According to r2SCAN, Sr₄CdPbP₂As₂ (#6) has an average Pb-site bond length (3 nearest neighbors) of 2.812 Å.
According to HISS+SOC, Rb₂AuH₅ (#107) ((001) biaxial strain, ε = +1.2%) (remark: without LO-TO splitting) has a top zone-centre optical mode of 2154 1/cm.